MnAl (space group P4/nmm) by r2SCAN → real part of the dielectric function at 633 nm -4.7, imaginary part of the dielectric function at 633 nm 17
Mo1 Nb1 Ta1 (space group Fmm2, #42) by r2SCAN → (ρλ)_max (worst transport axis) 7.25 ×10⁻¹⁶ Ω m²